First-principles data

HgIn₂NpI₆ (space group No. 146); r2SCAN+U; calculated band gap 0.51 eV
Pt₇GaGe₂Bi₂ (space group No. 139); r2SCAN meta-GGA; ħω_p 4.56 eV; root-mean-square Fermi velocity 5.58 ×10⁵ m/s; ρ0 × λ 14.9 ×10⁻¹⁶ Ω m²; ħω_p,min 2.92 eV; largest principal value of ωp 5.18 eV; resistivity–mean free path product along the best axis 11.9 ×10⁻¹⁶ Ω m²